First-principles data

ωB97M-V/SMD//B3LYP-D4 with 12 explicit outer waters predicts that the displacement of one H2O from aqueous [Cr(H2O)6]³⁺ by F⁻ to form [CrF(H2O)5]²⁺ (remark: this method missed its lab check; the method's mean absolute error on like measurements is 1.8 log units) has a base-10 logarithm of the binding constant K at 25 °C of 4.8 and a standard reaction Gibbs energy at 25 °C of -27.2 kJ mol⁻¹.
PBE0-D3(BJ)/SMD//B3LYP-D4 with no outer waters predicts that the aqueous equilibrium [Fe(NO3)(H2O)5]²⁺ + NO3⁻ ⇌ [Fe(NO3)2(H2O)4]⁺ + H2O (ligand, in any protonation state: nitrate) (remark: the same calculation in ωB97M-V/SMD missed its lab check; the method's mean absolute error on like measurements is 8.8 log units) has a base-10 logarithm of the binding constant K at 25 °C of 2.7.
ωB97M-V/C-PCM//B3LYP-D4 with no outer waters gives the aqueous equilibrium [La(H2O)9]³⁺ + C2O4²⁻ ⇌ [La(C2O4)(H2O)7]⁺ + 2 H2O (ligand, in any protonation state: oxalate) (remark: the same calculation in ωB97M-V/SMD missed its lab check) a base-10 logarithm of the binding constant K at 25 °C of 21.1.
LC-ωPBE-D3(BJ)/SMD//B3LYP-D4 with no outer waters gives the complexation equilibrium [In(HO2)2(H2O)5]⁺ + HO2⁻ ⇄ [In(HO2)3(H2O)3] + 2 H2O in water (ligand, in any protonation state: peroxide) (remark: the same calculation in ωB97M-V/SMD missed its lab check; the method's mean absolute error on like measurements is 8.8 log units) a base-10 logarithm of the binding constant K at 25 °C of 16.5.
LC-ωPBE-D3(BJ)/SMD//B3LYP-D4 with no outer waters gives the displacement of 2 H2O from aqueous [Au(H2O)4]³⁺ by one C2O4²⁻ ion to form [Au(C2O4)(H2O)2]⁺ (ligand, in any protonation state: oxalate) (remark: the same calculation in ωB97M-V/SMD missed its lab check; the method's mean absolute error on like measurements is 8.8 log units) a base-10 logarithm of the binding constant K at 25 °C of 40.1.
LC-ωPBE-D3(BJ)/SMD//B3LYP-D4 with no outer waters gives the displacement of 2 H2O from aqueous [Sc(H2O)7]³⁺ by one C2H6O7P2²⁻ ion to form [Sc(C2H6O7P2)(H2O)5]⁺ (ligand, in any protonation state: 1-hydroxyethane-1,1-diphosphonate) (remark: the same calculation in ωB97M-V/SMD missed its lab check; the method's mean absolute error on like measurements is 8.8 log units) a base-10 logarithm of the binding constant K at 25 °C of 23.2.
r2SCAN-D4/SMD//B3LYP-D4 with no outer waters gives the complexation equilibrium [TiCl5(H2O)]⁻(aq) + Cl⁻(aq) ⇌ [TiCl6]²⁻(aq) + H2O (remark: the same calculation in ωB97M-V/SMD missed its lab check; the method's mean absolute error on like measurements is 8.8 log units) a base-10 logarithm of the binding constant K at 25 °C of 2.1.
DLPNO-CCSD(T)/CBS//B3LYP-D4 plus ωB97M-V/SMD solvation with no outer waters gives the aqueous equilibrium [CoCl4(H2O)2]⁻ + Cl⁻ ⇌ [CoCl5(H2O)]²⁻ + H2O (remark: the same calculation in ωB97M-V/SMD missed its lab check; the method's mean absolute error on like measurements is 9.5 log units; a closed shell was kept, though an open one is lower; a large T1 diagnostic; a structure keeps a stray imaginary mode; a species may have a lower form) a base-10 logarithm of the binding constant K at 25 °C of -0.6.